Simulation summary

the gas-phase dissociation SiMeF3⁻ → SiMeF2⁻ + F was studied in ωB97M-V//ωB97X-D3(BJ) (remark: not checked against measurements; the ion is at best metastable), where its 0 K dissociation energy equals 4.41 eV.
Within ωB97M-V//ωB97X-D3(BJ), the reaction TiF2(NH2)⁺(g) → TiF2⁺(g) + NH2(g) (remark: not checked against measurements) is found to have a 0 K dissociation energy of 3.70 eV.
Within ωB97M-V//ωB97X-D3(BJ), the gas-phase dissociation TaCl5(NH3)⁺ → TaCl5⁺ + NH3 (remark: not checked against measurements) is found to have a 0 K dissociation energy of 1.72 eV.
Within ωB97M-V//ωB97X-D3(BJ), the gas-phase dissociation SF2Br⁻ → SFBr⁻ + F (remark: not checked against measurements) is found to have a 0 K dissociation energy of 3.82 eV.
Within ωB97M-V//ωB97X-D3(BJ), the dissociation of gas-phase B(GeH3)Cl2⁺ into B(GeH3)Cl⁺ and Cl (remark: not checked against measurements) is found to have a 0 K dissociation energy of 2.32 eV.
Within ωB97M-V//ωB97X-D3(BJ), the dissociation of gas-phase ScCl3(PH3)⁺ into ScCl2(PH3)⁺ and Cl (remark: not checked against measurements) is found to have a 0 K dissociation energy of 1.52 eV.
Within ωB97M-V//ωB97X-D3(BJ), the breakup of the free In(SH)⁺ cation into a neutral In atom and the fragment ion SH⁺ (remark: not checked against measurements) is found to have a 0 K dissociation energy of 5.05 eV.
Within ωB97M-V//ωB97X-D3(BJ), the gas-phase dissociation Cu(acac)(NH3)⁻ (in loosely held pieces) → Cu(acac)⁻ + NH3 (acac: acetylacetonato) (remark: not checked against measurements; the ion is at best metastable; a dipole-bound anion wouldn't show in this basis) is found to have a 0 K dissociation energy of 0.27 eV.
Within ωB97M-V//ωB97X-D3(BJ), the gas-phase dissociation InCl2(OtBu)⁺ → InCl2 + OtBu⁺ (rearranged) (remark: not checked against measurements; the ion is at best metastable) is found to have a 0 K dissociation energy of -0.29 eV.
the Mg(OH) + H⁺ dissociation channel of the isolated, rearranged MgH(OH)⁺ ion was studied in ωB97M-V//ωB97X-D3(BJ) (remark: not checked against measurements), where its 0 K dissociation energy equals 9.21 eV.
Within ωB97M-V//ωB97X-D3(BJ), the gas-phase dissociation VO(OiPr)2⁻ → V(OiPr)2⁻ + O (remark: not checked against measurements) is found to have a 0 K dissociation energy of 6.71 eV.
the gas-phase dissociation Mo(MeCp)⁻ → Mo + MeCp⁻ was studied in ωB97M-V//ωB97X-D3(BJ) (remark: not checked against measurements), where its 0 K dissociation energy equals 1.58 eV.
Within ωB97M-V//ωB97X-D3(BJ), the dissociation of ReOF⁻ into ReO⁻ and F in the gas phase (remark: not checked against measurements) is found to have a 0 K dissociation energy of 6.51 eV.
the gas-phase dissociation NEtMe2⁺ → CH2NMe2⁺ + CH3 (parent molecule: ethyldimethylamine) was studied in ωB97M-V//ωB97X-D3(BJ) (remark: not checked against measurements), where its 0 K dissociation energy equals 1.31 eV.
Within ωB97M-V//ωB97X-D3(BJ), the gas-phase dissociation SiMe2(OEt)⁺ → SiMe2⁺ + OEt (remark: not checked against measurements; a structure keeps a stray imaginary mode) is found to have a 0 K dissociation energy of 5.56 eV.
the gas-phase dissociation Ru(OMe)⁻ → Ru + OCH3⁻ was studied in ωB97M-V//ωB97X-D3(BJ) (remark: not checked against measurements; unsure, as CCSD(T) disagrees; a ground state's spin is unsure; an atom's spin-orbit lowering may be too small), where its 0 K dissociation energy equals 2.25 eV.
anion fragmentation (RuH(PF3)3⁻ → RuH(PF3)2 + PF3⁻, gas phase) was studied in ωB97M-V//ωB97X-D3(BJ) (remark: not checked against measurements), where its 0 K dissociation energy equals 4.84 eV.
Within ωB97M-V//ωB97X-D3(BJ), the gas-phase dissociation SiMe2(tBu)⁻ → SiMe(tBu) + CH3⁻ (remark: not checked against measurements) is found to have a 0 K dissociation energy of 3.64 eV.
the gas-phase dissociation SiH3CH2SiH2Me⁺ → SiH2Me + CH2SiH3⁺ (rearranged) (parent molecule: 1,3-disilabutane) was studied in ωB97M-V//ωB97X-D3(BJ) (remark: not checked against measurements), where its 0 K dissociation energy equals 1.09 eV.
the gas-phase dissociation Ga(O2CH)⁻ (rearranged) → Ga + O2CH⁻ was studied in ωB97M-V//ωB97X-D3(BJ) (remark: not checked against measurements), where its 0 K dissociation energy equals 1.37 eV.
the gas-phase dissociation SnMeI⁺ → SnI + CH3⁺ was studied in ωB97M-V//ωB97X-D3(BJ) (remark: not checked against measurements), where its 0 K dissociation energy equals 3.76 eV.
the gas-phase dissociation SiCl2(OMe2)⁺ → SiCl2 + Me2O⁺ was studied in ωB97M-V//ωB97X-D3(BJ) (remark: not checked against measurements), where its 0 K dissociation energy equals 2.62 eV.
the gas-phase dissociation SnH2Et⁻ → SnHEt + H⁻ was studied in ωB97M-V//ωB97X-D3(BJ) (remark: not checked against measurements), where its 0 K dissociation energy equals 3.01 eV.
Within ωB97M-V//ωB97X-D3(BJ), the gas-phase dissociation HfMe3⁺ → HfMe2 + CH3⁺ (remark: not checked against measurements; the spin-orbit correction may lower a closed shell slightly too much) is found to have a 0 K dissociation energy of 6.61 eV.